Computed values

La3InO6 in Cmc21, N atom occupying an O lattice site, Wyckoff site 4a, x = 0, y = 0.47, z = 0.73 by r2SCAN with HSE06 band edges (remark: further charges may be stable) => zero-phonon transition energy for electron capture by the q = 0 defect 2.17 eV, Franck-Condon shift dFC for capture of an electron by a center of charge 0 0.97 eV, avg. phonon energy (e⁻ capture at q = 0) 42 meV, Huang–Rhys factor S (lower bound, electron capture, q = 0) 23.3, classical electron capture barrier ΔEb (initial charge 0) 0.36 eV, luminescence band maximum for radiative capture of an electron by the defect with charge 0 1.19 eV